Computed values

monoclinic InAg₃ [C2/m], neutral Nᵢ defect, indium-rich, 32 atoms/cell by PET-OMat-S (machine-learned potential) -> defect formation energy 2.38 eV
C15 Co₂Ta, W_Co defect, 1 of 16 replaced by PET-OMat-S (machine-learned potential) -> energy of substitution 0.65 eV
orthorhombic InNiMg (100) [Pnma], 4.3 Å thick by HSE -> WF 3.50 eV
rhombohedral Au₃RhCa₄ [R-3m], neutral V_Au defect (8-fold site), supercell of 32 atoms by HISS -> density of electronic states g(E) within roughly 0.4 eV on either side of the Fermi level 0.367 states/eV per atom